Simulation summary

Calculations on a free-standing (110) film of 8 cation layers cut from cubic (fluorite, Fm-3m) CeO2 (at +2% biaxial strain, bare) with one-shot HSE06 on r2SCAN+rVV10 orbitals and geometries (remark: not checked against measurements; one-shot gaps come out too wide in this compound; the k-mesh can miss a band edge) yield an electron affinity χ (two-surface average) of 1.68 eV and a calculated bandgap energy (counting any surface states) of 4.06 eV.

Calculations on an O vacancy defect neighboring N at the O position in β-Ga₂O₃ (O sites with 4 Ga ligands, mean bond length 2.01 Å, and 3 Ga ligands, mean bond length 1.87 Å, net spin moment 1 μB when the charge is 0 and 0 μB when it is -1, metastable geometry at charge 0) with DD-r2SCAN (remark: one charge is never the lowest (negative U); such values missed their lab check) yield a vertical transition energy for radiative electron capture, initial charge state 0 of 0.96 eV and a vertical excitation energy from the defect level to the CBM, initial charge state -1 of 3.78 eV.

With PBEsol + Landauer transport, we obtain for silver substituted for silicon at the (011) twin boundary in MnP-structured NiSi (1.51 solute atoms/nm²) (remark: the same calculation in r2SCAN missed its lab check on pure metals' clean boundaries; the solute hardly binds there; the solute's site lies off the boundary plane; may not be converged) a ΔγGB (specific resistance change from the clean GB) of 0.51 fΩ m², a resistance-area product of 2.29 fΩ m², a mean electron reflectance of 56.6 % and a Landauer conductance per unit area of 0.2473 ×10¹⁵ S/m².

Calculations on the band of the Hf-N stretch of N bonded to two C and Hf (mixed with the rock of CH3 bonded to N; symmetric N-C stretch of CH3 bonded to N; 2 modes per cell) at the reacting site after the step Zr-O-H* + Hf(NMe2)4 → Zr-O-Hf(NMe2)3* + HNMe2 (earlier: ZrCl4 binds at O-H and loses Cl as HCl, then H2O replaces the grafted group's Cl with OH, releasing HCl (three times)) on hydroxylated α-cristobalite SiO₂(101) (single silanols, 4.9 OH/nm²) (cell area 1.6 nm²) with rev-vdW-DF2 (remark: the product may have lower forms) yield an average interatomic distance in the bonds that stretch of 2.041 Å.

With HISS, we obtain for an In vacancy defect neighboring Sn at the In position in cubic In₂O₃ (In sites with 6 O ligands, mean bond length 2.18 Å, and 6 O ligands, mean bond length 2.19 Å, net spin moment 1 μB when the charge is -1 and 0 μB when it is -2, metastable geometry at charge -2) (remark: one charge is never the lowest (negative U); such barriers missed their lab check, and real ones can be far lower) a classical activation energy for electron capture at charge -1, from the CC diagram of 0.00 eV and a Marcus barrier for electron capture in charge state -1 of 0.01 eV.

With r2SCAN with semicore states, we obtain for an In atom (bonded to 4 O at 2.04 to 2.07 Å) in amorphous In-Zn oxide (In:Zn = 2:1) (defect-free, quenched sample 3) (remark: such values missed their lab check, which had only other elements; a learned potential made the glass) a quadrupole coupling constant C_Q of ¹¹⁵In of 348 MHz.

With LAK on r2SCAN geometries, we obtain for a Zn atom (bonded to 3 O; to 4 O without the defect; 1.65 Å from the defect) at an O vacancy holding one H (charge -1; as H on metal; the missing O was bonded to 4 Zn; nearest metals Zn at 1.6 Å, Zn at 1.7 Å, Zn at 1.7 Å, Zn at 2.2 Å and Zn at 3.5 Å) in Ga-Zn-O in the amorphous phase (Ga:Zn at. ratio 1:5) (remark: such values missed their lab check; a learned potential made the glass; metals trap two of the electrons, and in HSE06 such forms are almost never as stable as charge +1) a zinc-67 quadrupolar coupling C_Q of -12.3 MHz.

With rev-vdW-DF2, we obtain for the band of the umbrella of CH3 bonded to C (mixed with the antisymmetric deformation of CH3 bonded to C; the higher in wavenumber of 2 such; one mode per cell) at the reacting site before the step Et* → CH2=CH2* + H* (earlier: Et is adsorbed alone) on clean Mo(110) surface (cell area 1.1 nm²) (remark: such values missed their lab check in r2SCAN+rVV10) a harmonic frequency ω of 1528 cm⁻¹.

With r2SCAN meta-GGA, we obtain for an O atom (bonded to 3 In and 1 Ga; 3.94 Å from the defect) at an O vacancy with one H 2.6 Å away (charge -1; as H on metal; the missing O was bonded to 2 In and 1 Ga; the metals nearest to the vacant site are In at 1.4 Å, In at 1.9 Å, Ga at 2.2 Å, In at 3.4 Å and In at 3.4 Å) in In-Ga-O in the amorphous phase (In:Ga at. ratio 2:1) (remark: such values missed their lab check; a learned potential made the glass; metals trap two of the electrons, and in HSE06 such forms are almost never as stable as charge +1) a NQCC C_Q for ¹⁷O of -1.93 MHz and a quadrupolar asymmetry parameter ηQ of 0.72.

With r2SCAN on r2SCAN+rVV10 geometries, we obtain for an F atom (bonded to 3 Ti of the surface) of reacted MoF6 (split into F4MoO (with O from the slab, on O and Ti) and 2 × F (on Ti)) on clean rutile TiO₂(110) (0.87 nm⁻² coverage) (remark: other products may be lower) an initial-state Bader charge of F (no core hole) of -0.77 e, a final-state Bader charge of F, including the core-hole charge of -0.04 e and an adsorbate's uptake of Bader electrons in response to core ionisation (overstates the charge transfer) of 0.16.

With DFT-LDA, we obtain for a bilayer of GaSe-type Ga2SSe (S-Ga-Ga-Se from the bottom) on SnS2 in AbC BccB stacking (sites lettered from the bottom, anions in capitals, strained to a common lattice) (remark: not checked against measurements) a calculated bandgap energy of 0.80 eV.

With PBE0-D3(BJ)/SMD//B3LYP-D4 with no outer waters, we obtain for the aqueous conversion of [Bi(SO4)(OH)(H2O)5] (distorted pentagonal bipyramidal, singlet, ligand bound by 1 sulfuryl O) to [Bi(SO4)(OH)(H2O)4] (pentagonal bipyramidal, singlet, ligand bound by 2 sulfuryl O) (balanced by liquid water; ligand, in any protonation state: sulfate) (remark: not checked against measurements) a standard ΔG at 25 °C of -5.4 kJ mol⁻¹.

With PBEsol + non-self-consistent spin-orbit coupling on rescaled r2SCAN geometries, we obtain for a free-standing [100] NW (diameter 1.32 nm) of ZrSi₂ (Cmcm) (30 atoms/cell, cell formula Zr₁₀Si₂₀) (remark: partly reconstructed from the ideal cut) an electronic density of states at the Fermi energy, N(EF) of 0.395 states/(eV atom).

With DFT-LDA, we obtain for zb-BeO:Mg with Mg on 41.7% of cation sites (0 GPa, Be₂₈Mg₂₀O₄₈ quasirandom supercell, single configuration) (remark: not checked against measurements) an a-axis lattice constant of 4.076 Å.

Calculations on the aqueous oxidation of the Si-H bond of SiH(SiH3)F-H (a cluster model of silicon) by HO2⁻ (3 further explicit waters, etchant at 1 mol/L, multistep oxidation) with r2SCAN-D4/SMD//B3LYP-D4 (remark: this method missed its lab check; no saddle was found, so a constrained structure stands in for it) yield a Gibbs free energy of the first transition state (Si-O bond formation) relative to the separated reactants at 25 °C of 18.2 kJ mol⁻¹.

With r2SCAN with semicore states, we obtain for an In atom (bonded to 6 O at 2.07 to 2.33 Å) in amorphous InGaZnO_x (In/Ga/Zn molar ratio 1/4/1) (defect-free, melt-quenched sample 7) (remark: such values missed their lab check, which had only other elements; a learned potential made the glass) a quadrupole coupling constant C_Q of ¹¹⁵In of 109 MHz.